Calculated properties

Formula & Space group & Theory & Remark & Result \\
\hline
Sr$_{3}$Lu$_{4}$O$_{9}$ & R32 & SevenNet-l3i5 (machine-learned potential) & - & arithmetic mean of the Voigt and Reuss shear moduli 56.67 GPa; modulus of elasticity (Hill average) 146.2 GPa; stiffness matrix element C11 208.1 GPa; stiffness matrix element C12 91.44 GPa; stiffness matrix element C13 54.22 GPa; stiffness matrix element C33 229.5 GPa \\
NbMo3Al4 & I4mm & SevenNet-l3i5 (machine-learned potential) & - & arithmetic mean of the Voigt and Reuss shear moduli 42.68 GPa; modulus of elasticity (Hill average) 117.4 GPa; maximum zone-centre phonon frequency ω$_{max}$ of the modelled cell 344.0 1/cm; ΔH$_{mix}$ relative to MoAl (P4/nmm) and NbAl (P4/nmm) -22.27 meV/atom; Hill-averaged Poisson ratio 0.375; longitudinal wave speed c$_{L}$ in a polycrystal 5.760 km s⁻¹ \\
Co$_{2}$Pd$_{3}$Pt$_{5}$Cu$_{6}$ & P1 & PET-OMat-S (machine-learned potential) & - & arithmetic mean of the Voigt and Reuss shear moduli 50.05 GPa; modulus of elasticity (Hill average) 137.2 GPa; maximum zone-centre phonon frequency ω$_{max}$ of the modelled cell 243.3 1/cm; Hill-averaged Poisson ratio 0.371; longitudinal wave speed c$_{L}$ in a polycrystal 4.217 km s⁻¹; polycrystalline transverse sound velocity 1.912 km s⁻¹ \\
ZrGeO$_{4}$ (zirconium germanate) & P4/nbm & r2SCAN meta-GGA & - & arithmetic mean of the Voigt and Reuss shear moduli 87.46 GPa; modulus of elasticity (Hill average) 233.8 GPa; Hill-averaged Poisson ratio 0.337; longitudinal wave speed c$_{L}$ in a polycrystal 7.632 km s⁻¹; polycrystalline transverse sound velocity 3.786 km s⁻¹; Debye temperature derived from elastic moduli 580.8 K \\
SrAg$_{2}$Te$_{2}$ & I4/mmm & DFT (PBEsol) & doubtful: it relaxed to a cell whose proportions differ from the given one's by over 8% & arithmetic mean of the Voigt and Reuss shear moduli 15.36 GPa; modulus of elasticity (Hill average) 41.79 GPa; Hill-averaged Poisson ratio 0.360; longitudinal wave speed c$_{L}$ in a polycrystal 3.170 km s⁻¹; polycrystalline transverse sound velocity 1.481 km s⁻¹; Debye temperature derived from elastic moduli 166.6 K \\
Cu$_{3}$AgZn$_{2}$Si$_{2}$S$_{8}$ & P1 & PET-OMat-S+D3(BJ) (machine-learned potential) & - & arithmetic mean of the Voigt and Reuss shear moduli 29.09 GPa; modulus of elasticity (Hill average) 78.14 GPa; maximum zone-centre phonon frequency ω$_{max}$ of the modelled cell 524.7 1/cm; ΔH$_{mix}$ relative to Cu$_{2}$ZnSiS$_{4}$ (Pmn21) and Ag$_{2}$ZnSiS$_{4}$ (Pmn21) 9.024 meV/atom; Hill-averaged Poisson ratio 0.343; longitudinal wave speed c$_{L}$ in a polycrystal 5.376 km s⁻¹ \\
Cd2Al3InO8 & R-3m & MACE-MPA-0 (machine-learned potential) & - & arithmetic mean of the Voigt and Reuss shear moduli 64.76 GPa; modulus of elasticity (Hill average) 170.1 GPa; maximum zone-centre phonon frequency ω$_{max}$ of the modelled cell 673.5 1/cm; ΔH$_{mix}$ relative to CdIn$_{2}$O$_{4}$ (Fd$\bar{3}$m) and CdAl$_{2}$O$_{4}$ (Fd$\bar{3}$m) 21.22 meV/atom; Hill-averaged Poisson ratio 0.313; longitudinal wave speed c$_{L}$ in a polycrystal 6.524 km s⁻¹ \\
In$_{4}$Al$_{2}$P$_{3}$As$_{3}$ & R3 & PET-OMAD-S (machine-learned potential) & - & arithmetic mean of the Voigt and Reuss shear moduli 29.30 GPa; modulus of elasticity (Hill average) 76.22 GPa; stiffness matrix element C11 104.6 GPa; stiffness matrix element C12 48.10 GPa; stiffness matrix element C13 35.84 GPa; stiffness matrix element C33 124.7 GPa \\
TlSO2F & P21/m & SevenNet-0 (machine-learned potential) & - & arithmetic mean of the Voigt and Reuss shear moduli 6.11 GPa; modulus of elasticity (Hill average) 16.43 GPa; maximum zone-centre phonon frequency ω$_{max}$ of the modelled cell 1061 1/cm; Hill-averaged Poisson ratio 0.344; longitudinal wave speed c$_{L}$ in a polycrystal 2.346 km s⁻¹; polycrystalline transverse sound velocity 1.145 km s⁻¹ \\
Ni$_{5}$Co$_{2}$Cu$_{4}$ & Cm & MACE-MPA-0 (machine-learned potential) & - & arithmetic mean of the Voigt and Reuss shear moduli 77.62 GPa; modulus of elasticity (Hill average) 202.4 GPa; maximum zone-centre phonon frequency ω$_{max}$ of the modelled cell 245.5 1/cm; ΔH$_{mix}$ relative to Ni$_{5}$Cu$_{6}$ (C2/m) and Ni$_{5}$Co$_{6}$ (C2/m) 46.76 meV/atom; Hill-averaged Poisson ratio 0.304; longitudinal wave speed c$_{L}$ in a polycrystal 5.572 km s⁻¹ \\
Zr2Ti4MoN7 & C2/m & PET-MAD-S 1.6 (machine-learned potential) & - & arithmetic mean of the Voigt and Reuss shear moduli 125.7 GPa; modulus of elasticity (Hill average) 322.0 GPa; Hill-averaged Poisson ratio 0.281; longitudinal wave speed c$_{L}$ in a polycrystal 7.980 km s⁻¹; polycrystalline transverse sound velocity 4.405 km s⁻¹; Debye temperature derived from elastic moduli 669.5 K \\
Sc$_{8}$AlInSe$_{2}$S$_{4}$ & C2/m & PET-OMAD-S (machine-learned potential) & - & arithmetic mean of the Voigt and Reuss shear moduli 42.10 GPa; modulus of elasticity (Hill average) 108.0 GPa; maximum zone-centre phonon frequency ω$_{max}$ of the modelled cell 361.2 1/cm; ΔH$_{mix}$ relative to Sc$_{4}$InSeS$_{2}$ (P2/m) and Sc$_{4}$AlSeS$_{2}$ (P2/m) 1.843 meV/atom; Hill-averaged Poisson ratio 0.283; longitudinal wave speed c$_{L}$ in a polycrystal 5.691 km s⁻¹ \\